First-principles data

According to DFT (r2SCAN), Nb3V3Rh2 in Pmm2 has a plasma frequency of 3.55 eV, a rms Fermi velocity of 3.59 ×10⁵ m/s, a resistivity times mean free path of 14.8 ×10⁻¹⁶ Ω m², a lowest plasma frequency of 3.37 eV, a highest plasma frequency of 3.75 eV and a resistivity times mean free path along best axis of 13.8 ×10⁻¹⁶ Ω m². At the r2SCAN shifted to the HSE06 gap level, Gd2O6TiZn in P21/c shows a refractive index at long wavelengths of 2.15, an electronic permittivity of 4.61, a refractive index at 589 nm of 2.20, a birefringence at long wavelengths of 0.042, a birefringence at 589 nm of 0.046 and a Abbe number of 32. According to r2SCAN+rVV10, La6S2Se3Sn in C2/m has a field gradient Vzz (Sn) of -1.18 ×10²¹ V/m², a field gradient's asymmetry (Sn) of 0.42, a field gradient Vzz (S) of -0.70 ×10²¹ V/m², a field gradient's asymmetry (S) of 0.29, a quadrupole coupling size (S) of 1.18 MHz and a highest NQR line (S) of 0.597 MHz. At the DFT (r2SCAN) level, Bi10Mo3O24 in C2 shows a shear modulus of 31.5 GPa, a Young's modulus of 80.7 GPa, a Poisson ratio of 0.28, a density of 7.87 g/cm³, a hydrostatic bulk modulus of 61.2 GPa and a universal anisotropy index of 0.23.